First-principles data

formula	system	functional	remark	result
Si–O bond scission of SiF2–O by HF together with the H3O⁺ cation in water, cyclic SiF2O(SiH2O) (cluster model for strained SiO2)	3 additional explicit water molecules, 1 M preassociated etchant, associative pathway	r²SCAN-D4/SMD//B3LYP-D4	this method missed its lab check; in ωB97M-V/SMD it lies below a neighboring minimum, so is no barrier from that side	ΔG at 25 °C from the separated reactants to the first transition state (Si–F bond formation with hydrogen transfer) 31.7 kJ/mol; ΔG(TS2, Si–O cleavage + H transfer) vs. separated reactants at 25 °C -48.1 kJ/mol
silicon cluster Si(SiH3)F2-H: Si-H cleavage by aqueous HF with H3O⁺	3 additional explicit water molecules, 1 M preassociated etchant, associative pathway	ωB97M-V/C-PCM//B3LYP-D4	this method missed its lab check; in ωB97M-V/SMD it lies below a neighboring minimum, so is no barrier from that side	ΔG at 25 °C from the separated reactants to the first transition state (Si–F bond formation with hydrogen transfer) 49.6 kJ/mol
HF2⁻-induced splitting of the Si–Si linkage in SiH2(OH)-SiH3 (a molecular model of silicon) in water with NH4⁺ present	3 additional explicit water molecules, 1 M preassociated etchant, associative pathway	PBE0-D3(BJ)/SMD//B3LYP-D4	this method missed its lab check; no saddle was found, so a constrained structure stands in for it	relative Gibbs free energy of TS1 (Si-F bond forming and 2 H transfers, 25 °C, separated reactants set to zero) 70.1 kJ/mol
the aqueous cleavage of the B-O bond of BF2-OSi(OH)3 (a cluster model of borosilicate glass) by HF2⁻ with NH4⁺	3 further explicit waters, etchant at 1 mol/L, its parts already together, associative path	PBE0-D3(BJ)/SMD//B3LYP-D4	this method missed its lab check; no saddle was found, so a constrained structure stands in for it	ΔG at 25 °C from the separated reactants to the first transition state (B–F bond formation with hydrogen transfer) 7.7 kJ/mol; ΔG(TS3, B–O cleavage) vs. separated reactants at 25 °C 49.2 kJ/mol
HO2⁻-induced Si–O scission in Si(OSiH3)3-OH (a cluster mimicking SiO2) in aqueous medium via a pathway that preserves the reagent's O–O bond	associative attack at 1 molar etchant, with 3 more water molecules included explicitly	ωB97M-V/C-PCM//B3LYP-D4	this method missed its lab check	relative Gibbs energy of TS1 (Si-O formation, 25 °C, separated reactants taken as zero) 20.1 kJ/mol; G(first intermediate, adduct) − G(separated reactants) at 25 °C -5.1 kJ/mol; G_rel of the 2nd TS (H transfer, 25 °C, reference: reactants at infinite separation) 39.8 kJ/mol; Gibbs free energy of the second intermediate (adduct) relative to the separated reactants at 25 °C 37.8 kJ/mol; ΔG(TS3, Si–O cleavage) vs. separated reactants at 25 °C 50.5 kJ/mol
aqueous cleavage of the Si-O bond of Si((CH2)3NH2)(OH)2-OSiH3 (a cluster model of a low-k film or a silane's monolayer) by water (helped by H3PO4)	associative attack at 1 molar etchant, with 3 more water molecules included explicitly	ωB97M-V/C-PCM//B3LYP-D4	this method missed its lab check; in ωB97M-V/SMD it lies below a neighboring minimum, so is no barrier from that side	ΔG at 25 °C from the separated reactants to the first transition state (Si–O bond formation with hydrogen transfer) 35.5 kJ/mol
the aqueous oxidation of the Si-Si bond of SiH(SiH3)2-SiH3 (a cluster model of silicon) by HO2⁻	1 further explicit water, etchant at 1 mol/L, multistep oxidation	r²SCAN-D4/SMD//B3LYP-D4	this method missed its lab check; in ωB97M-V/SMD it lies below a neighboring minimum, so is no barrier from that side; with so few waters the separated reactants lie too high, so the etchant seems too reactive	relative Gibbs energy of TS1 (Si-O formation, 25 °C, separated reactants taken as zero) 25.8 kJ/mol
the aqueous cleavage of the Si-Si bond of SiH2F-SiH3 (a cluster model of silicon) by F⁻ with NH4⁺	3 further explicit waters, etchant at 1 mol/L, its parts already together, associative path	ωB97M-V/SMD//B3LYP-D4	this method missed its lab check; no saddle was found, so a constrained structure stands in for it	relative Gibbs energy of TS1 (Si-F formation, 25 °C, separated reactants taken as zero) 28.0 kJ/mol